Calculated properties

1. rhombohedral tungsten disulfide, at a pressure of 1.5 GPa: GFN1-xTB (tight binding) calculated smallest direct gap 2.092 eV [experiment: WS2 (3R, R3m) at ambient pressure: smallest direct gap = 2.06 eV (77 K, A exciton transition energy, exciton binding not added)]
2. Ca2LaNbO6 (R3, rhombohedral), (0001) biaxial strain, ε = +1%: r²SCANh calculated smallest direct gap 5.144 eV